Within GGA-PBEsol, HfZrSe4 in I-4m2 is found to have a frequency of the lowest Γ-point optical mode (negative values denote imaginary frequencies) of -52.10 cm^-1. AlBNAs in #187 (keeping the AlBNP lattice) was studied in LDA, where its calculated VBM–CBM gap equals 0.51 eV. Within r²SCAN, Ni6Ge2P in #189 ((0001) in-plane biaxial strain of +2%, no out-of-plane cell relaxation) is found to have a density of electronic states g(E) within roughly 0.2 eV on either side of the Fermi level of 0.227 states/eV per atom. Within rev-vdW-DF2, SnGe3Se4 in Pm (+1.5% biaxial strain in the (001) plane) is found to have a harmonic average of the effective mass of holes over crystal directions of 0.495 m_0, an elastic strain energy of 2.749 meV/atom and an average of the two in-plane principal stresses (tension taken as positive) of 1.216 GPa. Pb3Pt2S4Se in Cm was studied in GGA-PBEsol, where its enthalpy of formation equals -0.35 eV per atom. the cobalt lead hydride CoPbH3 in #63 ((010) in-plane biaxial strain of +2.4%) was studied in LDA, where its calculated VBM–CBM gap equals 0.00 eV. Pb2AsTaO6 in #38 was studied in r²SCAN (remark: doubtful: it includes the strain energy of another functional's geometry), where its enthalpy of formation equals -1.90 eV per atom. intermetallic TiWCoAl in #47 was studied in PET-OMat-S (machine-learned potential), where its frequency of the lowest Γ-point optical mode (negative values denote imaginary frequencies) equals 91.35 cm^-1. delafossite CuTaN2 in R-3m was studied in LDA+U, where its harmonic average of the effective mass of holes over crystal directions equals 0.304 m_0. A15 Cr3Ge ((001) in-plane biaxial strain of -2%) was studied in PET-OMAD-S (machine-learned potential), where its mean atomic volume equals 11.3 A^3/atom. Within PET-OMat-S (machine-learned potential), NbW4MoC6 in P-6m2 is found to have an enthalpy of formation of -0.19 eV per atom. potassium fluoride in #225 was studied in PBE+D3(BJ) (remark: doubtful), where its harmonic average of the effective mass of holes over crystal directions equals 2.805 m_0. the strontium ruthenium iron oxide Sr2RuFeO6 in #225 was studied in r²SCAN, where its bulk modulus B equals 170 GPa. intermetallic AuAgZn2 in #225 was studied in GGA-PBEsol (remark: without LO-TO splitting), where its highest optical phonon frequency at Γ equals 156 cm^-1. Within r²SCAN, the yttrium manganese iron oxide YMn3Fe4O12 in #71 is found to have a largest atomic spin magnetic moment of 4.060 Bohr magnetons. Within MACE-MPA-0 (machine-learned potential), CdSc2Si2O8 in #165 is found to have a G_VRH of 22.79 GPa, a Hill-averaged Young's modulus of 62.69 GPa, a C11 of 120.1 GPa, a C12 of 63.52 GPa, a C13 of 69.25 GPa and a C33 of 109.7 GPa.